Q: What does r²SCAN+rVV10 give for interstitial Ag in AlSb in F-43m (remark: a lower state may be missing; the guest may have taken a host atom's site)?
A: The unpaired electrons (charge -1) is 0.0.

Q: What does r2SCAN give for the point defect Ru_i in InAl3P4 in P-43m, no. 215 (alloy with ordered site occupancies) (remark: the spin is unsure; a lower state may be missing)?
A: The unpaired electrons (charge +2) is 0.0, the unpaired electrons (charge +1) is 1, the unpaired electrons (charge 0) is 2, the unpaired electrons (charge -1) is 1, the unpaired electrons (charge -2) is 0.0 and the local moment on the Ru atom (charge +1, in its PAW sphere) is 0.72 μB.

Task: estimate the r2SCAN result for the point defect Au_i in FeSi-type RuSi in P2_13, no. 198 (remark: the spin is unsure; a lower state may be missing).
Answer: unpaired electrons (charge +1) 0.0, unpaired electrons (charge 0) 1, unpaired electrons (charge -1) 0.0 and local moment on the Au atom (charge 0, in its PAW sphere) 0.00 μB

Q: What does r2SCAN give for Ag on Mg's site in MgZn3Se4 in P-43m (an ordered alloy) (remark: the spin is unsure)?
A: The unpaired electrons (charge 0) is 1 and the unpaired electrons (charge -1) is 0.0.

Q: What does r2SCAN give for the point defect B_i in YAG (Y3Al5O12) (remark: the spin is unsure; a lower state may be missing)?
A: The unpaired electrons (charge -1) is 0.0, the unpaired electrons (charge -2) is 1 and the unpaired electrons (charge -3) is 0.0.

Q: What does r2SCAN give for the point defect Fe_Zr in Pb2ZrTiO6 in R3m, no. 160?
A: The unpaired electrons (charge +1) is 3, the unpaired electrons (charge -1) is 5, the unpaired electrons (charge -2) is 4, the local moment on the Fe atom (charge +1, in its PAW sphere) is 2.42 μB, the local moment on the Fe atom (charge -1, in its PAW sphere) is 4.04 μB and the local moment on the Fe atom (charge -2, in its PAW sphere) is 3.63 μB.

Task: estimate the r2SCAN result for the point defect Nb_Pb in tetragonal perovskite PbTiO3 (remark: the spin is unsure).
Answer: unpaired electrons (charge +3) 0.0, unpaired electrons (charge +2) 1 and local moment on the Nb atom (charge +2, in its PAW sphere) 0.77 μB

Task: estimate the r2SCAN result for the point defect Zr_Al in Ga3AlP4 in P-43m, no. 215 (alloy with ordered site occupancies) (remark: the spin is unsure).
Answer: unpaired electrons (charge +1) 0.0, unpaired electrons (charge 0) 1, unpaired electrons (charge -1) 2, local moment on the Zr atom (charge 0, in its PAW sphere) 0.49 μB and local moment on the Zr atom (charge -1, in its PAW sphere) 0.82 μB

Task: estimate the r²SCAN+rVV10 result for Ti on Bi's site in BiSbTe3 in P2/m (an ordered alloy).
Answer: unpaired electrons (charge +1) 0.0, unpaired electrons (charge 0) 1 and local moment on the Ti atom (charge 0, in its PAW sphere) 0.92 μB

Task: estimate the r2SCAN result for the point defect Rh_Y in rhombohedral YOF in R-3m, no. 166 (remark: the spin is unsure).
Answer: unpaired electrons (charge -3) 1, unpaired electrons (charge -4) 0.0, local moment on the Rh atom (charge +3, in its PAW sphere) 0.48 μB, local moment on the Rh atom (charge +1, in its PAW sphere) 0.64 μB, local moment on the Rh atom (charge 0, in its PAW sphere) 1.49 μB and local moment on the Rh atom (charge -1, in its PAW sphere) 0.83 μB

Task: estimate the r2SCAN result for Ca on Si's site in ZrSiO4 in I41/amd.
Answer: unpaired electrons (charge +4) 0.0, unpaired electrons (charge +3) 1, unpaired electrons (charge +2) 0.0, unpaired electrons (charge +1) 1, unpaired electrons (charge 0) 0.0 and unpaired electrons (charge -1) 1